DFT results

orthorhombic ordered LaCu4Al0.5In0.5 (Immm) / DFT (r2SCAN) / mean distance from Al to its 8 nearest neighbours 2.600 Å